Calculated properties

Q: What does rev-vdW-DF2 on r²SCAN+rVV10 geometries give for one He atom in densified non-crystalline SiO2 (at one cell's bottleneck, in a ring of 10 Si and 10 O atoms, centred 1.9 Å from the nearest atom of the undisturbed glass, closest contact He to O 2.16 Å) (remark: not checked against measurements; the glass is a bond-switching model)?
A: The activation energy for permeation, from the gas phase to the top of the easiest path through the glass is 0.53 eV and the diffusion barrier (highest point on the lowest-barrier path through the glass, relative to the lowest-energy site) is 0.57 eV.

Q: What does r²SCAN+rVV10 give for one CO molecule in OSG (SiCOH) with two methyl groups per three Si atoms (modeled as Si27C18O45H54) (at one cell's bottleneck, centred 1.86 Å from the nearest atom of the undisturbed glass, closest contact O to H 2.24 Å) (remark: not checked against measurements; the glass is a bond-switching model)?
A: The activation energy for permeation, from the gas phase to the top of the easiest path through the glass is 0.48 eV, the diffusion barrier (highest point on the lowest-barrier path through the glass, relative to the lowest-energy site) is 0.68 eV and the zero-point energy correction to the permeation barrier is 0.04 eV.